First-principles data

According to DD-r²SCAN, interstitial H in 3C-SiC [F-43m] (in its lowest form at each charge) (remark: not checked against measurements) has a relaxation volume (charge +1, Fermi level at the valence band top) of 1.9 Å³, a relaxation volume (charge +1, Fermi level at the conduction band bottom) of 1.6 Å³, a slope of the formation energy with tensile biaxial strain in the (001) plane (charge +1, Fermi level at the valence band top, minimum over orientations) of -53 meV/%, a slope of the formation energy with tensile biaxial strain in the (001) plane (charge +1, Fermi level at the valence band top, maximum over orientations) of -29 meV/%, a slope of the formation energy with tensile strain under uniaxial stress along [110] (charge +1, Fermi level at the valence band top, minimum over orientations) of -48 meV/% and a slope of the formation energy with tensile strain under uniaxial stress along [110] (charge +1, Fermi level at the valence band top, maximum over orientations) of 2 meV/%. According to r2SCAN meta-GGA, a N-on-O substitution (N_{O}) in monoclinic HfO₂ [P2₁/c, #14] (in its lowest form at each charge) (remark: not checked against measurements) has a relaxation volume (charge +4, Fermi level at the valence band top) of 8.6 Å³ and a relaxation volume (charge +4, Fermi level at the conduction band bottom) of 12.1 Å³.